Simulation summary

Calculations on quartz-type BPO4 with r2SCAN meta-GGA yield an energy of formation of -2.45 eV per atom.

With r2SCAN+U, we obtain for Mn2WF7 (P-1) a largest atomic moment of 4.08 μB, a magnetisation of 0.00 T and a lead of parallel spins over the best other order of -14 meV per magnetic atom.

Calculations on BaLaCuGaO5 (Cc) with r2SCAN meta-GGA yield a largest altermagnetic splitting of 0.06 eV, a mean altermagnetic splitting of 0.006 eV and a lead of the best altermagnetic order over the best other of 0.1 meV per magnetic atom.

Calculations on (C4N2Cl4)(Cl2)2 (P-1) with r2SCAN+D4 yield a net moment of 0.00 μB per atom.

Calculations on Ti2NiP2 (P2_1/m) with DFT (PBEsol) yield a net moment of 0.00 μB per atom.

When CuAlO2 (R-3m) is measured, the density is 5.104 g/cm³ (rhombohedral, X-ray). Calculations on delafossite CuAlO2 (R-3m) with DFT (PBE) yield a density of 4.96 g/cm³, an energy above competing phases of -34 meV/atom and a cohesive energy of 5.34 eV/atom.

When GdIr2 (MgCu2 type, Fd-3m) is measured, the saturation moment per atom is 2.3 μB (0 K). With r2SCAN meta-GGA, we obtain for GdIr2 (P63/mmc) a largest atomic moment of 7.09 μB, a magnetisation of 1.52 T, a size of the spin polarisation at Fermi level of 12 % and a lead of parallel spins over the best other order of 12 meV per magnetic atom.

Calculations on Yb2CuAgSb2 (P3m1) (spin-paired calculation) with r2SCAN meta-GGA yield an energy of formation of -0.76 eV per atom.